Si0.5Ge0.5(100)-(2×1), with one H on each dimer atom, O atom (in C5H11O2; bonded to H and C) of reacted tBuCOOH (turned into C5H11O2 (with H from the slab, on Si)), coverage 0.82 per nm² | PBEsol ΔSCF on r2SCAN+rVV10 geometries (remark: one random arrangement of the alloy; other products may be lower) | EB(O 1s) (adsorbate-free surface E_vac = 0, calibrated to one experimental line) 537.41 eV
Ir(111), with a quarter layer of O in fcc hollows (2×2), O atom (in C6H15O3Si; bonded to C and Si; one of 2 alike) of reacted Si(OEt)4 (split into C6H15O3Si (on Ir and O) and C2H5O (on Ir)), coverage 0.98 per nm² | PBEsol ΔSCF on r2SCAN+rVV10 geometries (remark: its lab check passed, but had no case like this; other products may be lower) | BE(O 1s) relative to the Fermi edge with single-line experimental calibration 531.48 eV
bare RuAl(110), O atom (bonded to Ru, and to Al and 2 Ru of the surface; one of 4 alike) of intact adsorbed RuO4, coverage 1.00 per nm² | RPBE ΔSCF on r2SCAN+rVV10 geometries (remark: its lab check passed, but had no case like this; partly dissociated, with a bond stretched by over 18%; at best metastable, as a reacted form is lower) | BE(O 1s) relative to the Fermi edge with single-line experimental calibration 530.22 eV
surface-hydroxylated m-HfO2(-111) (2.3 OH_t and 2.3 OH_br per nm²), surface O atom (bonded to 3 Hf, and to Mo of the adsorbate; 1.1 Å below the adsorbate-free surface's top heavy atom) beside the adsorbed product of the step O-H* + MoF6 → O-MoF5* + HF, adsorbed at an areal density of 0.76/nm² | r2SCAN ΔSCF on r2SCAN+rVV10 geometries (remark: its lab check passed, but had no case like this; the product may have lower forms) | EB(O 1s) (adsorbate-free surface E_vac = 0, calibrated to one experimental line) 535.81 eV | O 1s relative binding energy (substrate line set to zero) 0.61 eV | O 1s initial-state shift vs. the substrate line 0.63 eV | final-state contribution to the O 1s core-level shift relative to the substrate peak -0.02 eV
monoclinic HfO2(010) between TiN(001) electrodes, O atom (bonded to 3 Hf at 2.07 to 2.16 Å; 2.0 Å from the defect's centre; 3.6 Å into the monoclinic HfO2(010) from the electrode's outer plane) at an O vacancy (2.0 Å into the monoclinic HfO2(010) from the electrode's outer plane) in a stack | PBEsol ΔSCF on r2SCAN geometries (remark: atoms' shifts narrowly missed their lab check; one small model of the interface; the stack has a lower, rebuilt form; the oxide's binding energies are probably too high) | O 1s XPS peak position in binding energy (EF = 0, calibrated to one measured peak) 531.07 eV
α-cristobalite SiO2 (101) with silanol number αOH = 4.9 nm⁻² (single silanols), O atom (in Cl4HOSi2; bonded to H and Si; accepting an H bond from O, donating an H bond to O) of the adsorbed product of the step O-Si(SiCl3)Cl2* + H2O → O-Si(SiCl3)Cl(OH)* + HCl (earlier: Si2Cl6 binds at O-H and loses Cl as HCl; SiCl3 = trichlorosilyl), adsorbed at an areal density of 0.61/nm² | PBEsol ΔSCF on r2SCAN+rVV10 geometries (remark: its lab check passed, but had no case like this; the product may have lower forms) | EB(O 1s) (adsorbate-free surface E_vac = 0, calibrated to one experimental line) 538.45 eV | O 1s relative binding energy (substrate line set to zero) 0.51 eV
amorphous HfO2 between Ti3AlC(001) electrodes, O atom (bonded to 3 Hf at 2.04 to 2.19 Å and 1 Ti at 2.08 Å; 2.1 Å into the amorphous HfO2 from the electrode's outer plane) in a stack | r2SCAN ΔSCF (remark: atoms' shifts narrowly missed their lab check; one small model of the interface; the stack's own moments are left out; the oxide's binding energies are probably too high) | O 1s XPS peak position in binding energy (EF = 0, calibrated to one measured peak) 531.52 eV
clean Mo(110) surface, O atom (bonded to 3 Mo of the surface) of the adsorbed product of the step OMe* → O* + CH3* (earlier: OMe is adsorbed alone), adsorbed at an areal density of 0.89/nm² | PBEsol ΔSCF on r2SCAN+rVV10 geometries (remark: the product may have lower forms) | BE(O 1s) relative to the Fermi edge with single-line experimental calibration 530.54 eV
bare Ru(0001), O atom (in C5H7CuO2; bonded to C and Cu) of the adsorbed product of the step Cu(acac)2 → Cu(acac)* + acac*, coverage 0.99 per nm² | r2SCAN ΔSCF on r2SCAN+rVV10 geometries (remark: its lab check passed, but had no case like this; the product may have lower forms) | BE(O 1s) relative to the Fermi edge with single-line experimental calibration 531.19 eV
amorphous SiO2 between TiN(001) electrodes with 1.7 more O per nm², O atom (bonded to 2 Si at 1.60 to 1.63 Å with an angle of 135°; 3.6 Å into the amorphous SiO2 from the electrode's outer plane) in a stack | r2SCAN ΔSCF (remark: atoms' shifts narrowly missed their lab check; one small model of the interface; the oxide's binding energies are probably too high) | O 1s XPS peak position in binding energy (EF = 0, calibrated to one measured peak) 532.97 eV
a-Al2O3 functionalized with OH at 7.2 groups/nm², surface O atom (bonded to 3 Al; 3.0 Å below the adsorbate-free surface's top heavy atom) beside reacted HBr (split into Br (with no bond to the surface) and H (on O)), adsorbed at an areal density of 0.90/nm² | HSE06 ΔSCF on r2SCAN+rVV10 geometries (remark: its lab check passed, but had no case like this; one small patch, and a learned potential made the glass; the surface is metastable, as it has a lower form; other products may be lower) | EB(O 1s) (adsorbate-free surface E_vac = 0, calibrated to one experimental line) 535.66 eV | O 1s relative binding energy (substrate line set to zero) -0.33 eV
bare a-InGaZnO4, O atom (bonded to C) of intact adsorbed CoCp(CO)2, adsorbed at an areal density of 0.86/nm² | HSE06 ΔSCF on r2SCAN+rVV10 geometries (remark: its lab check passed, but had no case like this; one small patch, and a learned potential made the glass; a bond of the surface opens) | EB(O 1s) (adsorbate-free surface E_vac = 0, calibrated to one experimental line) 539.38 eV | O 1s relative binding energy (substrate line set to zero) 3.33 eV
hydroxylated (0001) slab of wurtzite ZnO (bridging OH: 5.6 nm⁻²), surface O atom (bonded to H and 2 Zn; donating an H bond to O; 0.1 Å above the adsorbate-free surface's top heavy atom) beside the adsorbed product of the step O-H* + Hf(NMe2)4 → O-Hf(NMe2)3* + HNMe2, adsorbed at an areal density of 0.92/nm² | r2SCAN ΔSCF on r2SCAN+rVV10 geometries (remark: its lab check passed, but had no case like this; the slab has an unscreened polarization field; the slab's own field lowers the top's lines by roughly 0.2 eV against the substrate's; the product may have lower forms) | EB(O 1s) (adsorbate-free surface E_vac = 0, calibrated to one experimental line) 533.70 eV | O 1s relative binding energy (substrate line set to zero) 0.43 eV | O 1s initial-state shift vs. the substrate line -0.37 eV
clean Rh(111) surface, O atom (bonded to H and C, and to Rh of the surface) of intact adsorbed MeOH, adsorbed at an areal density of 1.01/nm² | RPBE ΔSCF on r2SCAN+rVV10 geometries | BE(O 1s) relative to the Fermi edge with single-line experimental calibration 532.96 eV
bare RuO2(110), surface O atom (bonded to 3 Ru; 2.4 Å below the surface's top heavy atom; one of 6 alike) | r2SCAN ΔSCF on r2SCAN+rVV10 geometries | BE(O 1s) relative to the Fermi edge with single-line experimental calibration 529.17 eV | O 1s relative binding energy (substrate line set to zero) -0.19 eV | O 1s initial-state shift vs. the substrate line -0.12 eV | final-state contribution to the O 1s core-level shift relative to the substrate peak -0.07 eV
hydroxylated m-ZrO2(-111) at a bridging OH coverage of 4.5 nm⁻², surface O atom (bonded to 2 Zr; accepting an H bond from N; 0.4 Å below the adsorbate-free surface's top heavy atom) beside reacted HfCp(NMe2)3 (turned into C11H24HfN3 (with H from the slab, on O)), adsorbed at an areal density of 0.75/nm² | r2SCAN ΔSCF on r2SCAN+rVV10 geometries (remark: its lab check passed, but had no case like this; other products may be lower) | EB(O 1s) (adsorbate-free surface E_vac = 0, calibrated to one experimental line) 533.66 eV | O 1s relative binding energy (substrate line set to zero) -1.00 eV | O 1s initial-state shift vs. the substrate line -0.91 eV | final-state contribution to the O 1s core-level shift relative to the substrate peak -0.09 eV